Simulation summary

Crystal	Symmetry	Case	Method	Remark	Result
amorphous 1:3:2 indium-gallium-zinc oxide	-	O atom (bonded to 2 Ga and 1 Zn at 1.84 to 1.95 Å), defect-free, quenched sample 1	LAK on r²SCAN geometries	such values missed their lab check; a learned potential made the glass	NQCC C_Q for ¹⁷O -2.57 MHz
gaseous AlCl3(NMe3)	-	name: trichloro(trimethylamine)aluminium	B2GP-PLYP-D3(BJ)//ωB97X-D3(BJ)	not checked against measurements	vertical ionisation energy (VIE) 10.61 eV; IP_ad (cation is a complex of weakly interacting fragments) 9.34 eV; adiabatic EA (anion relaxes to weakly associated fragments) 0.25 eV; anion VDE (anion is a weakly bound complex of fragments) 4.00 eV
single Li vacancy on Al3Li(110) (L12 structure, Al/Li termination)	-	top atoms shifted to the lowest form found in the cut's own cell	r2SCAN	not checked against measurements; this form of the face wouldn't be stable in equilibrium	Vineyard pre-exponential factor of the jump rate along [001] 20 THz; imaginary frequency at the top of the migration barrier along [001], given as a positive number 3.2 THz
hydrogen-passivated germanium (001) surface with 2×1 periodicity	-	reaction SiH2(g) + H* → SiH3* (insertion in a surface bond) at a surface Sn atom next to Ge, 2.56 nm² cell	rev-vdW-DF2//r²SCAN+rVV10	not checked against measurements; a structure isn't fully relaxed	ΔE_rxn from the separated reactants to the product -2.92 eV
isolated system of one neutral gallium atom and one neutral thallium atom	-	lowest electronic state found, spin-unrestricted	scalar-relativistic r²SCAN	-	net number of unpaired electrons at 0.9 Å 0.00; net number of unpaired electrons at 1 Å 2; net number of unpaired electrons at 1.1 Å 2; net number of unpaired electrons at 1.2 Å 2; net number of unpaired electrons at 1.3 Å 2; net number of unpaired electrons at 1.4 Å 2
clean Ag(100) surface after uptake of 12.0 Cl atoms/nm²	-	1.33 nm² cell	r²SCAN+rVV10	a rebuilt layer, which a real surface needn't reach	initial-state mean Bader charge of the surface silver atoms that go on to bond 1 added Cl 0.02 e; q_Ag from Bader analysis, averaged over surface Ag with 1 bonded added Cl, after modification 0.11 e; ⟨d(Ag–Ag)⟩ of the intact back bonds before modification for surface Ag bonded to 1 of the added Cl atoms 2.878 angstrom; mean bond distance from surface Ag carrying 1 added Cl to its back-bonded Ag neighbours, intact bonds, after modification 2.889 angstrom
a-Si3N4 with an areal density of 4.3 per nm² for NH2 and 4.3 per nm² for NH	-	reaction [C5H7O2]* + HfCpCl3 → Cl* + [C5H7O2]Hf(C5H5)Cl2 (HfCpCl3 = trichloro(cyclopentadienyl)hafnium) at a full inhibitor layer of acetylacetone (enol) (bound by Hacac + NH2* → C5H7O2* + NH3; 3.4 per nm²), 1.16 nm² cell	HSE06-D3(BJ)//r²SCAN+rVV10	not checked against measurements; from a constrained structure, not a true saddle; its edge-sharing tetrahedra may be unusually reactive; one patch of a glass that a learned potential made; the slab has a lower form	apparent barrier (transition state vs. separated reactants) 3.37 eV; activation energy from the adsorbed state 4.53 eV
silylated SiO2 (α-cristobalite, (101) face) with 2.4 –OSi(CH₃)₃ and 2.4 residual OH per nm²	-	O atom (bonded to C and Si of the surface; accepting an H bond from O) of reacted atomic O (turned into CH3O (with CH3 from the slab, on Si)), coverage 0.61 per nm²	r²SCAN on r²SCAN+rVV10 geometries	one of several forms of this termination; other products may be lower	Bader atomic charge q(O) in the electronic ground state -1.39 e; Bader charge on O in the core-hole state, including the charge of the hole -0.79 e; adsorbate Bader electron gain in the core-hole state (overstates charge transfer) 0.41
V_O in amorphous In-Ga-Zn-O (In:Ga:Zn = 5:1:3 at. ratio)	-	168-atom sample no. 5	DD-PBE0	a learned potential made the glass; not checked against measurements; corrected for the glass's own relaxation	thermodynamic (+2/0) level measured downwards from the conduction band minimum, with the site optimized separately for each charge state -0.03 eV
HfRhSi	Pnma	r2SCAN structure, axes b < a < c	PBEsol + Boltzmann transport with a constant mean free path	the same calculation in r2SCAN missed its lab check	nH(295 K) from the magnitude of the mean Hall coefficient 7.67 ×10²² cm⁻³; Hall mobility at 295 K normalized to a 1 nm mean free path 0.497 cm² V⁻¹ s⁻¹
wurtzite-type Zn0.67Mg0.33O with strontium substituted on 8.33% of the cation sites	-	stress-free, one quasi-random Zn28Mg16Sr4O48 cell	r2SCAN	not checked against measurements	static dielectric constant perpendicular to c at fixed strain 7.68; κ33 (static, fixed strain) 8.93
CuAl	C2/m	Ti on Cu's site, the 4i Cu site whose nearest neighbor is Al at 2.49 Å, cell with β = 125°	PBEsol	not checked against measurements	ΔEf relative to the most stable Ti site (Cu-rich limit set by E_f = 0 for a native defect) 0.37 eV; ΔEf relative to the most stable Ti site (Al-rich limit set by E_f = 0 for a native defect) 0.00 eV; defect formation energy relative to the lowest-energy Ti site, with chemical potentials halfway between their extremes 0.00 eV